{"compound": "TiNb3Ni4", "space_group": "I4mm", "method": "TM", "remark": "doubtful: it includes the strain energy of another functional's geometry", "energy relative to the composition-weighted average of TiNi and NbNi in their P4/nmm forms [meV atom⁻¹]": -32.07}